{"compound": "zirconium(III) nitride", "space_group": "Fm-3m", "system": "constant hydrostatic P = −2 GPa, (110)[1-10] shear, other σij relaxed, stress and strain referenced to the state under P alone", "method": "r2SCAN", "remark": "past the first instability in r2SCAN", "Zr-N bond length (most elongated bond of this type) under a shear strain of 14% [Å]": 2.503, "Zr-N bond length (most elongated bond of this type) under a shear strain of 17.5% [Å]": 2.568, "Zr-N bond length (most elongated bond of this type) under a shear strain of 21% [Å]": 2.636, "Zr-N bond length (most elongated bond of this type) under a shear strain of 24.5% [Å]": 2.705}